DFT results

According to HSE06 on r²SCAN geometries, SiGe (F-43m) with Cd on 3.12% of the Si sites (7.3×10²⁰ cm⁻³) (ordered alloy, periodic array of neutral dopants, at the undoped r2SCAN lattice, no spin-orbit coupling) (remark: not checked against measurements; unreliable, as the coarse k-mesh may polarize the carriers falsely; its carriers are neither clearly free nor bound) has a spin splitting of the conduction band edge (minority minus majority) of 0.014 eV.